[HSE06 on r2SCAN geometries] In-Ga-O in the amorphous phase (In:Ga at. ratio 2:1), O atom (bonded to 3 In and 1 Ga; 3.63 Å from the defect) at interstitial H (charge -1; as H on metal; nearest metals In at 1.9 Å, In at 2.0 Å, In at 2.3 Å, Ga at 3.2 Å and In at 3.3 Å) (remark: such values missed their lab check; a learned potential made the glass; usually not the lowest form at this charge): ¹⁷O C_Q = 2.39 MHz
[HSE06 on r2SCAN geometries] In-Zn-O in the amorphous phase (In:Zn at. ratio 1:5), O atom (bonded to 4 Zn; 3.13 Å from the defect) at an O vacancy (charge 0; the missing O was bonded to 2 In and 2 Zn; nearest metals In at 1.2 Å, Zn at 2.0 Å, In at 2.5 Å, Zn at 2.7 Å and Zn at 3.6 Å) (remark: such values missed their lab check; a learned potential made the glass): ¹⁷O C_Q = -1.96 MHz